* clean ruthenium (0001) surface, reaction HfCl4 → HfCl3* + Cl* at a full inhibitor layer of butylphosphonic acid (bound by BuPO3H2 → PC4H10O3* + ½ H2; 5.7 per nm²), less one molecule per cell,, 1.57 nm² slab cell, gas phase at 10 Pa: transition-state theory on r2SCAN+rVV10 (remark: not checked against measurements; from a constrained structure, not a true saddle; the inhibitors move aside, over an unknown barrier; the reference layer relaxed to a lower form; the top may be a constrained point on the way into the layer; with estimated vibrations) log10(r_net / s⁻¹) per site at 250 °C, competing reactions neglected -9.9, log10(r_net / s⁻¹) per site at 350 °C, competing reactions neglected -8.4
* hydroxylated (0001) surface of wurtzite ZnO with 5.6 bridging OH groups per nm², MoO2Cl2 adsorbed on a full inhibitor layer of aniline (bound by aniline + OH* → C6H6N* + H2O; 4.9 per nm²), less one molecule per cell,, 1.44 nm² slab cell, gas phase at 10 Pa: transition-state theory on r2SCAN+rVV10 (remark: not checked against measurements; the polar slab has an unscreened field; with estimated vibrations) log10 θ_mol,eq (fractional, non-reactive) at 400 °C -10.2
* bare TiN(100) surface, WCl5 adsorbed on a full inhibitor layer of bis(dimethylamino)dimethylsilane (bound by SiMe2(NMe2)2 → SiC4H12N* + C2H6N*; 1.1 per nm²), surface cell area 1.78 nm²: r2SCAN+rVV10 (remark: not checked against measurements) molecular adsorption energy, E(surface + molecule) − E(surface) − E(molecule) -3.38 eV
* Co native oxide surface model: wurtzite CoO(0001), 5.7 OH/nm², all bridging, reaction Ru(EtCp)2 → C14H17Ru* + H* (by C-H scission, and then H2O leaves to the gas; Ru(EtCp)2 = bis(ethylcyclopentadienyl)ruthenium) at a full inhibitor layer of 3-hexyne (bound by hexyne + H* → C6H11*; 2.8 per nm²), less one molecule per cell,, surface cell area 1.40 nm²: r2SCAN+rVV10 Bader charge of the reacting Co atom at the transition state 1.21 e, Bader charge of the reacting O atom at the transition state -1.24 e, Bader charge of the reacting C atom at the transition state -0.47 e, Bader charge of the reacting H atom at the transition state 0.53 e
* amorphous MoO3 with 4.1 OH per nm² (a model of molybdenum's native oxide), carrying the product of O-H* + Mo(NMe2)4 → O-Mo(NMe2)3* + HNMe2, reaction Mo(NMe2)3* + H2 → MoH(NMe2)2* + HNMe2, surface cell area 1.46 nm²: rev-vdW-DF2//r2SCAN+rVV10 (remark: not checked against measurements; a structure isn't fully relaxed; its electronic state is in doubt; one patch of a glass that a learned potential made; the precursor's own reaction is doubtful) reaction energy between isolated reactants and isolated products 0.51 eV, ΔE_des (gaseous product) 0.61 eV
* clean tungsten (110) surface, reaction Hf(NMe2)4 → C8H23HfN4* + H* (by C-H scission; Hf(NMe2)4 = tetrakis(dimethylamido)hafnium) at a full inhibitor layer of FC6H4NH2 (bound by FC6H4NH2 → C6H5NF* + ½ H2; 2.7 per nm²), 1.48 nm² slab cell, gas phase at 10 Pa: transition-state theory on rev-vdW-DF2//r2SCAN+rVV10 (remark: not checked against measurements; other bonds change too; with estimated vibrations) log10 of the reactive sticking probability at 250 °C 0.0
* germanium (100) surface, 2×1 dimer reconstruction, with one hydrogen atom on each dimer atom, MoF6 adsorbed, surface cell area 1.28 nm²: r2SCAN+rVV10 (remark: not checked against measurements; an electron probably moves on adsorption) molecular adsorption energy, E(surface + molecule) − E(surface) − E(molecule) -0.67 eV
* amorphous HfO2 surface bearing 6.7 OH groups per nm², reaction OctPO3H2 → C8H18O3P* + H* (by O-H scission; OctPO3H2 = octylphosphonic acid), surface cell area 2.39 nm²: r2SCAN+rVV10 (remark: one patch of a glass that a learned potential made) interatomic distance across the newly formed H–O bond in the relaxed product 0.98 Å, interatomic distance across the newly formed O–Hf bond in the relaxed product 2.06 Å
* Si0.5Ge0.5(100):OH,H with OH on Si and H on Ge in each dimer, alternating sides along the row, reaction O-H* + Ru(tmm)(CO)3 → O-Ru(CO)3(tmm·H)* (Ru(tmm)(CO)3 = tricarbonyl(trimethylenemethane)ruthenium) at a full inhibitor layer of (dimethylamino)trimethylsilane (bound by SiMe3(NMe2) + H* → SiC3H9* + C2H7N; 3.3 per nm²), less one molecule per cell,, 1.22 nm² slab cell, gas phase at 10 Pa: transition-state theory on rev-vdW-DF2//r2SCAN+rVV10 (remark: not checked against measurements; one random arrangement of the alloy; with estimated vibrations) Arrhenius activation energy of the reaction from the adsorbed state at 250 °C 1.39 eV, log10 of the rate constant from the adsorbed state in s⁻¹ at 250 °C -1.4, log10(k_rev/s⁻¹) at 250 °C 4.8, log10 of the forward turnover frequency in s⁻¹ at 250 °C, neglecting the reverse reaction -11.4
* amorphous SiO2 surface bearing 4.1 OH groups per nm², reaction O-[C3H9Si]* + Co(iPr-amd)2 → O-Co(iPr-amd)* + [C3H9Si]iPr-amd (Co(iPr-amd)2 = bis(N,N'-diisopropylacetamidinato)cobalt) at a full inhibitor layer of (dimethylamino)trimethylsilane (bound by SiMe3(NMe2) + H* → SiC3H9* + C2H7N; 2.8 per nm²), less one molecule per cell,, surface cell area 1.45 nm²: ωB97M-V//r2SCAN+rVV10 (remark: not checked against measurements; one patch of a glass that a learned potential made; the slab has a lower form) reaction energy with the products still adsorbed, referenced to the separated reactants 1.15 eV
* clean copper (111) surface, H2 adsorbed on a full inhibitor layer of butanoic acid (bound by nPrCOOH → C4H7O2* + ½ H2; 6.1 per nm²), surface cell area 1.48 nm²: r2SCAN+rVV10 shortest H–Cu distance between the molecule and the surface (H in the molecule, Cu in the surface) 1.90 Å, maximum H–H bond extension Δr/r0 in the molecule on adsorption 4 %, net Bader charge on the adsorbed molecule 0.04 e
* β-Si3N4(0001) with 6.0 OH and 6.0 NH per nm², carrying the product of O-H* + Ru(EtCp)(NC4H4) → O-Ru(EtCp)* + pyrrole, reaction Ru(EtCp)* + H2 → RuH(EtCp)* + H* (with that H on an atom that held the fragment), 1.50 nm² cell: HSE06-D3(BJ)//r2SCAN+rVV10 (remark: not checked against measurements; the slab has a lower form) ETS − EIS, with the adsorbed state as initial state (IS) 1.08 eV, ETS relative to the separated reactants 0.45 eV, reaction energy with the products still adsorbed, referenced to the separated reactants -0.23 eV
* clean cobalt (0001) surface, reaction [C3H9O3Si]* + HfCl4 → Cl* + [C3H9O3Si]HfCl3* at a full inhibitor layer of trimethoxy(propyl)silane (bound by Si(nPr)(OMe)3 → SiC6H15O3* + ½ H2; 1.4 per nm²), less one molecule per cell,, 1.47 nm² slab cell, gas phase at 10 Pa: transition-state theory on rev-vdW-DF2//r2SCAN+rVV10 (remark: not checked against measurements; a higher saddle may lie on the way; from a constrained structure, not a true saddle; with estimated vibrations) log10(r_net / s⁻¹) per site at 150 °C, competing reactions neglected 4.1, log10(r_net / s⁻¹) per site at 250 °C, competing reactions neglected 3.9, log10(r_net / s⁻¹) per site at 350 °C, competing reactions neglected 3.6
* amorphous Al2O3 surface bearing 7.2 OH groups per nm², reaction O-H* + WCl5 → O-WCl4* + HCl at a full inhibitor layer of bis(dimethylamino)dimethylsilane (bound by SiMe2(NMe2)2 + H* → SiC4H12N* + C2H7N; 1.8 per nm²), surface cell area 1.11 nm²: HSE06-D3(BJ)//r2SCAN+rVV10 (remark: not checked against measurements; one patch of a glass that a learned potential made; the slab has a lower form; the top may be a constrained point on the way into the layer) ETS relative to the separated reactants -0.55 eV, ΔETS, inhibited minus uninhibited surface, each at its best site 0.99 eV
* W native oxide, modeled as a-WO3 with 4.1 OH/nm², dicarbonyl(methylcyclopentadienyl)(nitrosyl)molybdenum adsorbed, surface cell area 1.46 nm²: optB88-vdW//r2SCAN+rVV10 (remark: not checked against measurements; one patch of a glass that a learned potential made) molecular adsorption energy, E(surface + molecule) − E(surface) − E(molecule) -1.00 eV
* disordered RuO2 layer on Ru(0001), with 3.8 OH per nm² (a model of ruthenium's native oxide), reaction Ru(EtCp)2 → C14H17Ru* + H* (by C-H scission; Ru(EtCp)2 = bis(ethylcyclopentadienyl)ruthenium) at a full inhibitor layer of butanethiol (bound by BuSH + OH* → C4H9S* + H2O; 3.8 per nm²), less one molecule per cell,, 1.57 nm² cell: r2SCAN+rVV10 (remark: not checked against measurements; an unconfirmed saddle; its electronic state is in doubt; one patch of a glass that a learned potential made; the reference layer relaxed to a lower form) ETS relative to the separated reactants 1.32 eV, ETS − EIS, with the adsorbed state as initial state (IS) 2.23 eV, ΔETS, inhibited minus uninhibited surface, each at its best site 1.74 eV
* clean molybdenum (110) surface, reaction [C7H5O2]* + MoCl5 → Cl* + [C7H5O2]MoCl4* at a full inhibitor layer of benzoic acid (bound by PhCOOH → C7H5O2* + ½ H2; 2.0 per nm²), 1.54 nm² slab cell, gas phase at 10 Pa: transition-state theory on r2SCAN+rVV10 (remark: not checked against measurements; a higher saddle may lie on the way; no saddle was found; the products lie above the transition state; with estimated vibrations) log10 of the forward turnover frequency in s⁻¹ at 400 °C, neglecting the reverse reaction 4.1